{"compound": "amorphous In-Zn oxide (In:Zn = 1:2)", "system": "In atom (bonded to 6 O at 2.12 to 2.30 Å), defect-free, quenched sample 6", "method": "HSE06 on r2SCAN geometries", "remark": "such values missed their lab check, which had only other elements; a learned potential made the glass", "¹¹⁵In quadrupolar coupling constant C_Q [MHz]": 112}
{"compound": "amorphous In-Ga oxide (In:Ga = 3:1)", "system": "In atom (neighbours O at 2.07, 2.15, 2.19, 2.29 and 2.32 Å; H at 1.86 Å; nearest metal In at 3.13 Å; 1.86 Å from the defect) at an O vacancy with one H 3.2 Å away (charge -1; as H on metal; the missing O was bonded to 4 In; the metals nearest to the vacant site are In at 1.8 Å, In at 1.8 Å, In at 2.4 Å, In at 3.8 Å and In at 3.8 Å)", "method": "DFT (r2SCAN)", "remark": "such values missed their lab check, which had only other elements; a learned potential made the glass; metals trap two of the electrons, and in HSE06 such forms are almost never as stable as charge +1", "¹¹⁵In quadrupolar coupling constant C_Q [MHz]": -208, "EFG tensor asymmetry": 0.48}
{"compound": "non-crystalline In–Ga–Zn oxide with [In]:[Ga]:[Zn] = 3:1:2", "system": "In atom (bonded to 6 O; to 5 O without the defect; 3.57 Å from the defect) at interstitial H (charge -1; as H on metal; nearest metals In at 1.9 Å, In at 2.0 Å, Zn at 2.3 Å, Zn at 2.8 Å and In at 3.2 Å)", "method": "HSE06 on r2SCAN geometries", "remark": "such values missed their lab check, which had only other elements; a learned potential made the glass; usually not the lowest form at this charge", "¹¹⁵In quadrupolar coupling constant C_Q [MHz]": -378}
{"compound": "amorphous In-Zn oxide (In:Zn = 2:1)", "system": "In atom (bonded to 6 O; 2.93 Å from the defect) at an O vacancy holding two H (charge +2; as one H on metal and a hydroxyl; the missing O was bonded to 4 In; nearest metals In at 2.1 Å, In at 2.3 Å, In at 2.3 Å, In at 2.7 Å and Zn at 3.7 Å)", "method": "DFT (r2SCAN)", "remark": "such values missed their lab check, which had only other elements; a learned potential made the glass", "¹¹⁵In quadrupolar coupling constant C_Q [MHz]": -207, "EFG tensor asymmetry": 0.38}
{"compound": "non-crystalline In–Ga–Zn oxide with [In]:[Ga]:[Zn] = 3:2:1", "system": "In atom (bonded to 6 O; 3.31 Å from the defect) at interstitial H (charge -1; as H on metal; nearest metals In at 1.8 Å, In at 1.9 Å, Zn at 3.0 Å, In at 3.2 Å and Ga at 3.2 Å)", "method": "LAK on r2SCAN geometries", "remark": "such values missed their lab check, which had only other elements; a learned potential made the glass; usually not the lowest form at this charge; includes a lasting rearrangement of the glass; the sign means little, as η is near 1", "¹¹⁵In quadrupolar coupling constant C_Q [MHz]": -298}
{"compound": "indium zinc oxide (amorphous, 1 In per 1 Zn)", "system": "In atom (bonded to 6 O; 3.56 Å from the defect) at interstitial H (charge -1; as a hydroxyl; nearest metals Zn at 2.4 Å, Zn at 2.5 Å, Zn at 2.6 Å, Zn at 2.8 Å and In at 3.3 Å)", "method": "LAK on r2SCAN geometries", "remark": "such values missed their lab check, which had only other elements; a learned potential made the glass; it may ionize in a larger cell; metals trap two of the electrons, and in HSE06 such forms are almost never as stable as charge +1; the sign means little, as η is near 1", "¹¹⁵In quadrupolar coupling constant C_Q [MHz]": -204}
{"compound": "non-crystalline In–Ga–Zn oxide with [In]:[Ga]:[Zn] = 10:1:1", "system": "In atom (bonded to 5 O at 2.06 to 2.28 Å), defect-free, melt-quenched sample 6", "method": "HSE06 on r2SCAN geometries", "remark": "such values missed their lab check, which had only other elements; a learned potential made the glass", "¹¹⁵In quadrupolar coupling constant C_Q [MHz]": 182}
{"compound": "non-crystalline In–Ga–Zn oxide with [In]:[Ga]:[Zn] = 3:1:1", "system": "In atom (bonded to 5 O; 3.43 Å from the defect) at interstitial H (charge -1; as H on metal; nearest metals Zn at 1.6 Å, In at 1.9 Å, In at 3.0 Å, In at 3.4 Å and In at 3.5 Å)", "method": "HSE06 on r2SCAN geometries", "remark": "such values missed their lab check, which had only other elements; a learned potential made the glass; usually not the lowest form at this charge", "¹¹⁵In quadrupolar coupling constant C_Q [MHz]": -276}